Simulation summary

Calculations on the reaction Mo((CH3)3CN)* → Mo* + (CH3)3CN* on Si-terminated hexagonal MoSi2(10-11) with harmonic transition-state theory on r²SCAN+rVV10//rev-vdW-DF2 (remark: the same calculation in rev-vdW-DF2 missed its lab check on barriers; the saddle has no imaginary mode on a rigid slab; the barrier may be too low, as DFT didn't follow the whole path) yield a log10 kf(200 °C) in s⁻¹ of -0.4, a log10 kf(300 °C) in s⁻¹ of 1.9, a log10 kf(400 °C) in s⁻¹ of 3.5 and a common logarithm of the rate constant of the back reaction in s⁻¹ per site, at 300 °C and unit coverages of 9.9.

With PBEsol ΔSCF on r²SCAN+rVV10 geometries, we obtain for a C atom (bonded to H, C and N, and to Ru of the surface; one of 2 alike) of intact adsorbed 1,3-dimethylimidazol-2-ylidene on bare Ru(0001) (coverage 0.99 per nm²) (remark: not checked against measurements) a core-level C 1s binding-energy shift (relative to C bonded to H, C and N in gaseous IMe, after adding the adsorbate-free surface's work function) of -0.42 eV.

Calculations on a freestanding (101)-oriented tetragonal Hf0.5Zr0.5O2 (P42/nmc) thin film with a thickness of 8 cation layers (Miller indices referred to a 3.6 × 3.6 × 5.2 Å cell, alternating Hf and Zr planes, 4 O each replaced by 2 F per surface per 45 Å² cell) with r²SCAN+rVV10 (remark: not checked against measurements; the film left that phase as it relaxed, and what it became depends on the search) yield an interlayer relaxation between cation layers 1 and 2 relative to the bulk (numbered from the surface with the higher vacuum level) of 8.6 %, an interlayer relaxation between cation layers 2 and 3 relative to the bulk (numbered from the surface with the higher vacuum level) of 0.8 %, an interlayer relaxation between cation layers 3 and 4 relative to the bulk (numbered from the surface with the higher vacuum level) of 1.3 %, an interlayer relaxation between cation layers 4 and 5 relative to the bulk (numbered from the surface with the higher vacuum level) of 1.5 %, an interlayer relaxation between cation layers 5 and 6 relative to the bulk (numbered from the surface with the higher vacuum level) of 1.5 % and an interlayer relaxation between cation layers 6 and 7 relative to the bulk (numbered from the surface with the higher vacuum level) of 0.7 %.

With HISS, we obtain for oxygen vacancy (V_O) in amorphous indium gallium oxide with In:Ga = 2:1 (N = 180 atoms, sample 7, EF − E_CBM = 0, with respect to ½O2) (remark: a learned potential made the glass; not checked against measurements) a min. E_f over sites (charge state +2) of 2.15 eV and a min. E_f over sites (charge state 0) of 2.84 eV.

With B2GP-PLYP-D3(BJ)//ωB97X-D3(BJ), we obtain for the gas-phase dissociative ionization e⁻ + SbCl2(NHMe) → SbCl2⁺ + NHMe + 2 e⁻ (remark: not checked against measurements) a thermodynamic threshold energy at 0 K of 10.93 eV.

Calculations on MoCl5 adsorbed on a full inhibitor layer of benzoic acid (bound by PhCOOH + NH2* → C7H5O2* + NH3; 4.3 per nm²) on a-Si3N4 slab terminated by NH2 (4.3 nm⁻²) and NH (4.3 nm⁻²) (1.16 nm² slab cell, gas phase at 10 Pa) with transition-state theory on HSE06-D3(BJ)//r²SCAN+rVV10 (remark: not checked against measurements; its electronic state is in doubt; one patch of a glass that a learned potential made; the slab has a lower form; with estimated vibrations) yield a log10(equilibrium coverage) of the molecularly adsorbed species at 400 °C, as a fraction of sites and with reactions neglected of -9.3.

Calculations on the transition state for diffusion of O into the Si-terminated tetragonal WSi2(112) surface (1.2 O atoms per nm², between the lowest-energy surface and subsurface (depth ≤ 2.15 Å) sites) with rev-vdW-DF2 yield a height of O relative to the top atomic plane of the clean surface of -0.70 Å, a d_min(O–Si) of 1.79 Å, a d_min(O–W) of 2.22 Å and a Bader charge on O of -1.37 e.

Calculations on a substitutional cadmium atom in cubic diamond (C) (q = -2, n_def = 1 × 10²⁰ cm⁻³, no scattering by free carriers) with r²SCAN + T-matrix and Boltzmann transport (remark: this method missed its lab check on dopants that give free carriers) yield a mean inverse phonon lifetime at 4 THz from the defect mass difference alone of 5.3 ns⁻¹, a mean inverse phonon lifetime at 6 THz from the defect mass difference alone of 84 ns⁻¹, a mean inverse phonon lifetime at 8 THz from the defect mass difference alone of 930 ns⁻¹, a mean inverse phonon lifetime at 12 THz from the defect mass difference alone of 110 ns⁻¹, a mean inverse phonon lifetime at 16 THz from the defect mass difference alone of 61 ns⁻¹ and a mean inverse phonon lifetime at 24 THz from the defect mass difference alone of 76 ns⁻¹.

Calculations on the fluorine–zirconium neutral-atom pair in isolation (lowest potential curve found, separated-atom asymptote set to zero) with scalar-relativistic ωB97M-V (remark: not checked against measurements) yield a V(r = 1.6 Å) of -4.999 eV.

With HSE06 on r²SCAN geometries, we obtain for Cu interstitial in a-Al2SiO5 (Fermi energy at midgap) (remark: not checked against measurements; a learned potential made the glass) a charge state with the lowest formation energy of 1 e.

Calculations on an isolated pair of neutral Br atoms (lowest electronic state found, head-on collision, by centre-of-mass energy) with scalar-relativistic MP2 (remark: not checked against measurements) yield an apsis of the collision at 1000 eV of 0.615 Å.

Calculations on tBuNH2 adsorbed on bare Ir(111) (0.98 intact molecules per nm²) with vdW-DF2 (remark: the same calculation in r2SCAN+rVV10 missed its lab check) yield an adsorption energy, defined as E(adsorbate/surface) − E(surface) − E(free adsorbate) of -1.10 eV.

Calculations on F on O's site in amorphous In-Zn oxide (In:Zn = 1:5) (at an O site originally bonded to Zn at 1.96 Å, Zn at 1.99 Å, Zn at 2.01 Å, Zn at 2.09 Å) with HISS (remark: a learned potential made the glass; not checked against measurements; one site in one model; includes a lasting rearrangement of the glass) yield a (+/−) transition level below the conduction band of -0.69 eV.

Calculations on the O⁻ + TeOCl2⁺ ion-pair channel of gas-phase TeO2Cl2 under electron impact with ωB97M-V//ωB97X-D3(BJ) (remark: not checked against measurements; unsure, as CCSD(T) disagrees) yield a thermodynamic threshold energy at 0 K of 10.63 eV.

With ωB97M-V//ωB97X-D3(BJ), we obtain for the gas-phase ion-pair formation e⁻ + NiH(dmap) → NiH⁻ + dmap⁺ (rearranged) + e⁻ (dmap: 1-dimethylamino-2-propoxo) (remark: not checked against measurements; a ground state's spin is unsure) a thermodynamic threshold energy at 0 K of 8.04 eV.

Calculations on B_Mo in Mo(111) (site depth 2.5 Å) with rev-vdW-DF2 (remark: this method missed its lab check on pure metals) yield an energy change on replacing one molybdenum atom with boron drawn from gaseous BH3 less 3/2 H2, the removed atom going to solid molybdenum of -0.06 eV and an energy of segregation from the corresponding site 5.2 Å deep to this site (negative if favorable) of -1.16 eV.